Simulation summary

We ran DFT-r2SCAN on Sb at an interstitial site in Ti2CN [I4_1/amd] (ordered alloy) (remark: not checked against measurements; it pushes an atom of N off its site) and found that its solution energy of Sb relative to bulk Sb is 12.40 eV.